TeSe₂ (C2), P = 8 GPa by r2SCAN+D3(BJ) -> a 6.591 angstrom, unit cell dimension b 3.806 angstrom, unit-cell edge length c 5.572 angstrom, volumetric mass density 6.784 g/cm3, average nearest-neighbor distance 2.773 angstrom, change in cell volume -19.29 %
Al₆PAs₄Sb (Pmm2) by PBEsol (remark: doubtful) -> static k value 11.8